{"formula": "dried a-SiO2 substrate with strained Si exposed at the surface and free OH at 1.4 groups/nm²", "case": "reaction O-H* + Ru(tmm)(CO)3 → O-Ru(CO)3(tmm·H)* (Ru(tmm)(CO)3 = tricarbonyl(trimethylenemethane)ruthenium) at a full inhibitor layer of (dimethylamino)trimethylsilane (bound by SiMe3(NMe2) → SiC3H9* + C2H6N*; 0.7 per nm²), 1.45 nm² surface unit cell, gas-phase pressure of 10 Pa", "xc": "transition-state theory on rev-vdW-DF2//r2SCAN+rVV10", "remark": "not checked against measurements; one patch of a glass that a learned potential made; the slab has a lower form; with estimated vibrations", "Arrhenius activation energy of the reaction from the adsorbed state at 250 °C [eV]": 1.04, "decadic logarithm of the rate coefficient in s⁻¹ for reaction out of the adsorbed state at 250 °C": 2.7, "decadic logarithm of the reverse reaction rate constant, k in s⁻¹, at 250 °C": 2.2, "log₁₀ of the forward reaction rate per surface site (s⁻¹) at 250 °C, back reaction ignored": -6.1}
{"formula": "Cl/Si0.5Ge0.5(100)-(2×1) (two Cl per dimer, one on each atom)", "case": "reaction Cl* + SiH3Cl → H* + SiH2Cl2, 1.22 nm² surface unit cell, gas-phase pressure of 10 Pa", "xc": "transition-state theory on ωB97M-V//r2SCAN+rVV10", "remark": "r2SCAN+rVV10 missed its lab check on sticking probabilities; one random arrangement of the alloy", "Arrhenius activation energy of the reaction from the adsorbed state at 250 °C [eV]": 1.52, "decadic logarithm of the rate coefficient in s⁻¹ for reaction out of the adsorbed state at 250 °C": -3.7, "decadic logarithm of the reverse reaction rate constant, k in s⁻¹, at 250 °C": -2.7, "log10 of the probability of reaction per gas-surface collision at 250 °C": -17.3}
{"formula": "hydroxylated (0001) surface of hexagonal La2O3 with 10.0 OH groups per nm²", "case": "reaction O-H* + HfCl4 → O-HfCl3* + HCl at a full inhibitor layer of butanethiol (bound by BuSH + OH* → C4H9S* + H2O; 5.8 per nm²), less one molecule per cell,, 1.20 nm² surface unit cell, gas-phase pressure of 10 Pa", "xc": "transition-state theory on optB88-vdW//r2SCAN+rVV10", "remark": "not checked against measurements; from a constrained structure, not a true saddle; the slab has a lower form; the surface has many forms, and lower ones may exist; the true top may be higher; with estimated vibrations", "Arrhenius activation energy of the reaction from the adsorbed state at 250 °C [eV]": 0.69, "decadic logarithm of the rate coefficient in s⁻¹ for reaction out of the adsorbed state at 250 °C": 5.6, "log10 of the probability of reaction per gas-surface collision at 250 °C": -4.7}
{"formula": "bare copper(111)", "case": "reaction Ru(tmm)(CO)3 → Ru(tmm)(CO)2* + CO* (Ru(tmm)(CO)3 = tricarbonyl(trimethylenemethane)ruthenium) at a full inhibitor layer of iodoethane (bound by EtI → C2H5* + I*; 2.7 per nm²), less one molecule per cell,, 1.48 nm² surface unit cell, gas-phase pressure of 10 Pa", "xc": "transition-state theory on r2SCAN+rVV10", "remark": "not checked against measurements; the inhibitors move aside, over an unknown barrier; with estimated vibrations", "Arrhenius activation energy of the reaction from the adsorbed state at 250 °C [eV]": 0.13, "log10 of the prefactor of the reaction from the adsorbed state in s⁻¹ at 250 °C": 12.6, "decadic logarithm of the rate coefficient in s⁻¹ for reaction out of the adsorbed state at 250 °C": 11.4, "decadic logarithm of the reverse reaction rate constant, k in s⁻¹, at 250 °C": 7.5}
{"formula": "bare cobalt(0001)", "case": "reaction HfCl4 → HfCl3* + Cl* at a full inhibitor layer of 3-hexyne (bound by hexyne → C6H9* + ½ H2; 3.4 per nm²), less one molecule per cell,, 1.47 nm² surface unit cell, gas-phase pressure of 10 Pa", "xc": "transition-state theory on optB88-vdW//r2SCAN+rVV10", "remark": "not checked against measurements; from a constrained structure, not a true saddle; the top may be a constrained point on the way into the layer; with estimated vibrations", "Arrhenius activation energy of the reaction from the adsorbed state at 250 °C [eV]": 0.18, "decadic logarithm of the rate coefficient in s⁻¹ for reaction out of the adsorbed state at 250 °C": 10.7, "decadic logarithm of the reverse reaction rate constant, k in s⁻¹, at 250 °C": 11.1}
{"formula": "non-crystalline HfO2 with an areal fluorine density of 6.7 atoms nm⁻²", "case": "reaction [C6H6N]H* + Ru(EtCp)2 → [C6H6N]Ru(EtCp)* + EtCpH (Ru(EtCp)2 = bis(ethylcyclopentadienyl)ruthenium) at a full inhibitor layer of aniline (bound by aniline → aniline*; 3.3 per nm²), less one molecule per cell,, 1.19 nm² surface unit cell, gas-phase pressure of 10 Pa", "xc": "transition-state theory on r2SCAN+rVV10", "remark": "not checked against measurements; an unconfirmed saddle; one patch of a glass that a learned potential made; other bonds change too; the slab has a lower form; with estimated vibrations", "Arrhenius activation energy of the reaction from the adsorbed state at 250 °C [eV]": 3.08, "log10 of the prefactor of the reaction from the adsorbed state in s⁻¹ at 250 °C": 13.3, "decadic logarithm of the rate coefficient in s⁻¹ for reaction out of the adsorbed state at 250 °C": -16.4, "decadic logarithm of the reverse reaction rate constant, k in s⁻¹, at 250 °C": 3.9, "log10 of the probability of reaction per gas-surface collision at 250 °C": -25.2}
{"formula": "bare Ru(0001)", "case": "reaction Ru(tmm)(CO)3 → Ru(tmm)(CO)2* + CO* (Ru(tmm)(CO)3 = tricarbonyl(trimethylenemethane)ruthenium) at a full inhibitor layer of benzenethiol (bound by PhSH → C6H5S* + ½ H2; 1.9 per nm²), 1.57 nm² cell, gas at 10 Pa", "xc": "transition-state theory on optB88-vdW//r2SCAN+rVV10", "remark": "not checked against measurements; from a constrained structure, not a true saddle; the inhibitors move aside, over an unknown barrier; the top may be a constrained point on the way into the layer; with estimated vibrations", "Arrhenius activation energy of the reaction from the adsorbed state at 250 °C [eV]": 0.70, "decadic logarithm of the rate coefficient in s⁻¹ for reaction out of the adsorbed state at 250 °C": 6.1, "decadic logarithm of the reverse reaction rate constant, k in s⁻¹, at 250 °C": 8.0, "log₁₀ of the forward reaction rate per surface site (s⁻¹) at 250 °C, back reaction ignored": -1.7}
{"formula": "hydroxylated monoclinic ZrO2(-111), with 4.5 bridging OH per nm², carrying the product of O-H* + MoO2Br2 → O-MoO2Br* + HBr", "case": "reaction MoO2Br* + H2 → MoHO2* + HBr, 1.33 nm² cell, gas at 10 Pa", "xc": "transition-state theory on optB88-vdW//r2SCAN+rVV10", "remark": "not checked against measurements; the adsorbed and transition states count from slightly different forms of the surface; the reference surface relaxed to a lower form", "Arrhenius activation energy of the reaction from the adsorbed state at 250 °C [eV]": 1.66, "decadic logarithm of the rate coefficient in s⁻¹ for reaction out of the adsorbed state at 250 °C": -4.6}
{"formula": "bare W(110)", "case": "reaction Hf(NMe2)4 → C8H23HfN4* + H* (by C-H scission; Hf(NMe2)4 = tetrakis(dimethylamido)hafnium) at a full inhibitor layer of (dimethylamino)dimethyl(3,3,3-trifluoropropyl)silane (bound by SiMe2(C2H4CF3)(NMe2) → SiC6H13NF3* + CH3*; 1.3 per nm²), 1.48 nm² cell, gas at 10 Pa", "xc": "transition-state theory on rev-vdW-DF2//r2SCAN+rVV10", "remark": "not checked against measurements; an unconfirmed saddle; the inhibitors move aside, over an unknown barrier; with estimated vibrations", "Arrhenius activation energy of the reaction from the adsorbed state at 250 °C [eV]": 0.42, "decadic logarithm of the rate coefficient in s⁻¹ for reaction out of the adsorbed state at 250 °C": 4.4, "decadic logarithm of the reverse reaction rate constant, k in s⁻¹, at 250 °C": 8.0, "log10 of the probability of reaction per gas-surface collision at 250 °C": -6.5}
{"formula": "clean TiN(100)", "case": "reaction RuCpEt(CO)2 → Ru(C5H5)(CO)2* + Et* (RuCpEt(CO)2 = dicarbonyl(cyclopentadienyl)(ethyl)ruthenium) at a full inhibitor layer of acetic acid (bound by AcOH → C2H3O2* + ½ H2; 5.6 per nm²), less one molecule per cell,, 1.78 nm² surface unit cell, gas-phase pressure of 10 Pa", "xc": "transition-state theory on rev-vdW-DF2//r2SCAN+rVV10", "remark": "not checked against measurements; with estimated vibrations", "Arrhenius activation energy of the reaction from the adsorbed state at 250 °C [eV]": 1.74, "decadic logarithm of the rate coefficient in s⁻¹ for reaction out of the adsorbed state at 250 °C": -3.1, "decadic logarithm of the reverse reaction rate constant, k in s⁻¹, at 250 °C": 7.1, "log₁₀ of the forward reaction rate per surface site (s⁻¹) at 250 °C, back reaction ignored": -7.9}
{"formula": "bare cubic TaN(100), distorted", "case": "reaction SiMe2(NMe2)2 → SiMe2(NMe2)* + NMe2* (SiMe2(NMe2)2 = bis(dimethylamino)dimethylsilane), 1.54 nm² cell, gas at 10 Pa", "xc": "transition-state theory on optB88-vdW//r2SCAN+rVV10", "remark": "r2SCAN+rVV10 missed its lab check on sticking probabilities; a structure isn't fully relaxed; its electronic state is in doubt; the ideal slab's distortion is peculiar to this cell", "Arrhenius activation energy of the reaction from the adsorbed state at 250 °C [eV]": 0.05, "decadic logarithm of the rate coefficient in s⁻¹ for reaction out of the adsorbed state at 250 °C": 12.8, "decadic logarithm of the reverse reaction rate constant, k in s⁻¹, at 250 °C": 11.4, "log₁₀ of the forward reaction rate per surface site (s⁻¹) at 250 °C, back reaction ignored": 4.3}
{"formula": "β-Si3N4(0001) with a mixed termination of Si-H at 6.0 nm⁻² and NH at 6.0 nm⁻²", "case": "reaction N-H* + Hf(NMe2)4 → N-Hf(NMe2)3* + HNMe2 (Hf(NMe2)4 = tetrakis(dimethylamido)hafnium), 1.50 nm² surface unit cell, gas-phase pressure of 10 Pa", "xc": "transition-state theory on ωB97M-V//r2SCAN+rVV10", "remark": "r2SCAN+rVV10 missed its lab check on sticking probabilities", "Arrhenius activation energy of the reaction from the adsorbed state at 250 °C [eV]": 0.98, "decadic logarithm of the rate coefficient in s⁻¹ for reaction out of the adsorbed state at 250 °C": 0.5, "decadic logarithm of the reverse reaction rate constant, k in s⁻¹, at 250 °C": 12.2, "log10 of the probability of reaction per gas-surface collision at 250 °C": -11.5}